First-principles data

Formula, Symmetry, Case, Theory, Result
orthorhombic TaCoNiIr, Pmmm, -, r²SCAN, m(Ta) -0.17 μB; m(Co) 1.03 μB; m(Ni) 0.16 μB; m(Ir) 0.09 μB
Pb2MgSnCl8, P2/m, -, r2SCAN+rVV10, zz component of the Sn electric-field-gradient tensor in its principal axis system 4.36 ×10²¹ V/m²; (V_xx − V_yy)/V_zz at the Sn site 0.29
tetragonal Mg2CuAl, P4mm, -, r²SCAN, number of 3d electrons per copper atom in filled states 9.8; band center ε_3d − E_F of occupied Cu states -3.88 eV; number of 3p electrons per aluminum atom in filled states 2.9; band center ε_3p − E_F of occupied Al states -3.71 eV
CaCu2Al, P63/mmc, -, r²SCAN, volume 19 A^3/atom
Sr2InAs2, Cmc21, -, r2SCAN+rVV10, average Bader volume of Sr 21.5 Å3; average Bader volume of In 26.7 Å3; average Bader volume of As 41.1 Å3
Sc2Hf2Ag, I4/mmm, -, r²SCAN, CIE L* 79; a* value 1; b* (CIELAB color) 12; C* 12
triclinic C35H24N2O14Rh2, P-1, -, r2SCAN+rVV10, average Bader volume of N 12.0 Å3; average Bader volume of H 6.8 Å3; average Bader volume of Rh 12.9 Å3; average Bader volume of C 10.1 Å3; average Bader volume of O 17.0 Å3
rhombohedral Tl2Cu3(AsF6)F6, R-3m, -, r2SCAN+U+rVV10, magnetic moment per atom 0.1 μB per atom
monoclinic La2PdPtSn4, Pm, 119Sn Mössbauer spectrum, r²SCAN, ⟨δ⟩ relative to CaSnO3 or SnO2 1.84 mm/s
orthorhombic TiRuIrPt, Pmmm, -, r²SCAN, formation energy -0.7 eV/atom
Hf2CoIrBi2, Pm, -, r²SCAN, electron DOS mass m_de 0.14 m_0; effective conduction band density of states (300 K) 1.3e+18 per cm³; spacing of the two lowest CBs 0.45 eV; effective hole mass 0.62 m_0; m_h* (DOS) 1.0 m_0; effective DOS N_v (T = 300 K) 2.5e+19 per cm³
triclinic NiV2Te2O10, P-1, -, r2SCAN+U, shear modulus of elasticity 56.3 GPa; tensile modulus 132 GPa; ν 0.18; D_calc 5.35 g cm⁻³; bulk modulus of elasticity 65.4 GPa; universal anisotropic index 0.57
Pd6AuGa2, Fmmm, -, r²SCAN, Pd 4d PDOS at E_F (states/eV/Pd atom) 0.28; Au 5d PDOS at E_F (states/eV/Au atom) 0.13; Ga 4s PDOS at E_F (states/eV/Ga atom) 0.096; Ga 4p PDOS at E_F (states/eV/Ga atom) 0.26
tetragonal LaCeAg2O2Te2, P4mm, -, HSE06, calculated band gap 2.4 eV
monoclinic Rb3Cd2FeCl9, C2/m, -, r2SCAN+U+rVV10, electron band mass 0.32 m_0
SrRh2Zn9, I41/amd, -, r²SCAN, density of states at the Fermi level 0.41 per eV per atom